formula, symmetry, method, average imaginary part of the interband relative permittivity (800–2500 nm)
Hf₄GaSnN₂, P6̄m2, r2SCAN, 30
Au₂PdSn, I4̄m2, r2SCAN, 28
Pd₃Au₂Zn, Cmmm, r2SCAN, 29
Ti3Ir2Cu, Cmmm, r2SCAN, 39